Calculated properties

Q: What does r2SCAN ΔSCF on r2SCAN+rVV10 geometries give for a Hf atom (in C6H15HfN2; bonded to 2 N and C, and to 2 O of the surface) of the adsorbed product of the step O-Hf(NEtMe)3* → O-Hf(NEtMe)(NMeCHMe)* + HNEtMe (earlier: Hf(NEtMe)4 binds at O-H and loses NEtMe as HNEtMe) on (-111)-oriented monoclinic HfO2 after surface hydroxylation (2.3 × 10¹⁴ terminal and 2.3 × 10¹⁴ bridging OH groups/cm²) (coverage = 0.76/nm2) (remark: not checked against measurements; the product may have lower forms; less sure for a transition metal in a compound)?
A: The core-level Hf 4f7/2 binding-energy shift (relative to Hf bonded to 4 N in gaseous Hf(NEtMe)4) is 0.30 eV, the initial-state part of the Hf 4f7/2 shift (relative to Hf bonded to 4 N in gaseous Hf(NEtMe)4) is 1.17 eV and the final-state (screening) part of the Hf 4f7/2 shift (relative to Hf bonded to 4 N in gaseous Hf(NEtMe)4) is -0.87 eV.